Computed values

At the r²SCAN level, Ag1 Au1 Ca6 (100) (I4/mmm, no. 139) (5.2 Å thick film) shows a density of states within about 0.2 eV of the Fermi level of 0.955 states/eV per atom. At the r2SCAN+D3(BJ)-ATM level, Ag1 Cu3 (R-3m, no. 166) shows a density of states within about 0.2 eV of the Fermi level of 0.279 states/eV per atom. According to PBEsol, the (11-20) surface of PdNi3GeSi (P3m1) (7.9 Å film) has a density of states within about 0.2 eV of the Fermi level of 0.606 states/eV per atom. At the HSE06 level, the (100) surface of SrCa2Zn2 (I4/mmm) (7.4 Å film) shows a density of states within about 0.2 eV of the Fermi level of 0.649 states/eV per atom.